Computed values

## HfSiO4 (Pmn2_1), in the GeSiO4 lattice
DFT-PBE results
calculated E_g: 2.67 eV
measured: unstrained HfSiO4 (amorphous): band gap 6.0 eV

## BaSrTi2O6 (P4/mmm), at p = 3 GPa
hybrid DFT (HSE06) results
calculated E_g: 3.15 eV
measured: Ba0.5Sr0.5TiO3 (alloy, Pm-3m): optical gap 3.05 eV (film, spin-coated at 5500 rpm on Si(100), annealed 850 C, reflectance Tauc plot)